DFT results

When monoclinic UY2Tl3Se6 [C2/m, No. 12] is calculated with r2SCAN+rVV10, the separation of the two highest valence bands in the VBM spin channel is 0.00 eV.
When triclinic MgMo2O10P2 [P-1, No. 2] is calculated with r2SCAN+U, the separation of the two highest valence bands in the VBM spin channel is 0.19 eV.
We ran r2SCAN on orthorhombic FeCaB14 [Imma, No. 74] and found that its separation of the two highest valence bands in the VBM spin channel is 0.00 eV.
We ran r2SCAN on LiPbPuO5 [C2/c] and found that its separation of the two highest valence bands in the VBM spin channel is 0.20 eV.
We ran r2SCAN+U on orthorhombic V2MgO4 [Pbcm, No. 57] and found that its separation of the two highest valence bands in the VBM spin channel is 0.00 eV.
When triclinic Ni(NO3)2·6H2O [P-1, No. 2] is calculated with r2SCAN+U+rVV10, the separation of the two highest valence bands in the VBM spin channel is 0.01 eV.
When Rb2VSe3 [C2/m] is calculated with r2SCAN+rVV10, the separation of the two highest valence bands in the VBM spin channel is 0.01 eV.
When orthorhombic UCaO3 [Pmma, No. 51] is calculated with r2SCAN+U, the separation of the two highest valence bands in the VBM spin channel is 0.00 eV.
We ran r2SCAN+U on hexagonal Mo3Ca2O8 [P63mc, No. 186] and found that its separation of the two highest valence bands in the VBM spin channel is 0.00 eV.
When monoclinic NpAg2O4 [C2/m, No. 12] is calculated with r2SCAN, the separation of the two highest valence bands in the VBM spin channel is 0.02 eV.
When K2PdF5 [P4/mmm] is calculated with r2SCAN, the separation of the two highest valence bands in the VBM spin channel is 1.21 eV.
We ran r2SCAN+U on triclinic MnTiO3 (manganese titanate) [P-1, No. 2] and found that its separation of the two highest valence bands in the VBM spin channel is 0.06 eV.
We ran r2SCAN on Cm3Re2O10 [C2/m] and found that its separation of the two highest valence bands in the VBM spin channel is 0.77 eV.
When Mg2FeWO6 [P21/c] is calculated with r2SCAN+U, the separation of the two highest valence bands in the VBM spin channel is 0.00 eV.
We ran r2SCAN+rVV10 on C2H10CeCl3O3 [P-1] and found that its separation of the two highest valence bands in the VBM spin channel is 0.02 eV and its energy separation between the spin-up and spin-down valence-band maxima is 2.62 eV.
We ran r2SCAN+rVV10 on orthorhombic MnDyCsS3 [Cmcm, No. 63] and found that its separation of the two highest valence bands in the VBM spin channel is 0.00 eV.
When Rb3La3NpS8 [R-3m] is calculated with r2SCAN+rVV10, the separation of the two highest valence bands in the VBM spin channel is 0.17 eV.
We ran r2SCAN+U on triclinic Co2Ti3SbP6O24 [P1, No. 1] and found that its separation of the two highest valence bands in the VBM spin channel is 1.11 eV and its energy separation between the spin-up and spin-down valence-band maxima is 1.14 eV.
When NaCaNpCl6 [P-31c] is calculated with r2SCAN+rVV10, the separation of the two highest valence bands in the VBM spin channel is 0.00 eV and the energy separation between the spin-up and spin-down valence-band maxima is 2.54 eV.
We ran r2SCAN+U on monoclinic TiNiLi2O4 [P2/m, No. 10] and found that its separation of the two highest valence bands in the VBM spin channel is 0.15 eV.
When triclinic MnLi2RbCl6 [P1, No. 1] is calculated with r2SCAN+U+rVV10, the separation of the two highest valence bands in the VBM spin channel is 0.36 eV and the energy separation between the spin-up and spin-down valence-band maxima is 0.43 eV.
When rhombohedral BaCm(CO3)2F [R-3m, No. 166] is calculated with r2SCAN, the separation of the two highest valence bands in the VBM spin channel is 0.07 eV.
When monoclinic VCoTlS3 [P21/m, No. 11] is calculated with r2SCAN, the separation of the two highest valence bands in the VBM spin channel is 0.15 eV.
When Ca2MnTe3 [Cmcm] is calculated with r2SCAN+rVV10, the separation of the two highest valence bands in the VBM spin channel is 0.00 eV.
We ran r2SCAN+rVV10 on Rb2MgNp2S6 [C2/m] and found that its separation of the two highest valence bands in the VBM spin channel is 0.00 eV.
When monoclinic ScCoCa2O6 [P21/c, No. 14] is calculated with r2SCAN+U, the separation of the two highest valence bands in the VBM spin channel is 0.00 eV.
When Tl3Ho3US8 [R-3m] is calculated with r2SCAN+rVV10, the separation of the two highest valence bands in the VBM spin channel is 0.03 eV.
We ran r2SCAN+U on cubic Sc4Mn3LaO12 [Im-3, No. 204] and found that its separation of the two highest valence bands in the VBM spin channel is 0.00 eV.
When rhombohedral SrPdS2O8 [R-3, No. 148] is calculated with r2SCAN, the separation of the two highest valence bands in the VBM spin channel is 0.09 eV.
When Ba3MgNp2O9 [P-3m1] is calculated with r2SCAN, the separation of the two highest valence bands in the VBM spin channel is 0.27 eV.
We ran r2SCAN on Ra2NpN3 [Cmme] and found that its separation of the two highest valence bands in the VBM spin channel is 0.01 eV.
When triclinic TiFeLu2O6 [P-1, No. 2] is calculated with r2SCAN+U, the separation of the two highest valence bands in the VBM spin channel is 1.00 eV.